First-principles data

LuLa$_{3}$O$_{6}$ [Pm]
functional: PBE
mean bond length between the Lu site and its 4 nearest neighbours: 2.154 Å

AlGa$_{2}$LuO$_{6}$ [Cm]
functional: PBE
mean bond length between the Lu site and its 4 nearest neighbours: 2.187 Å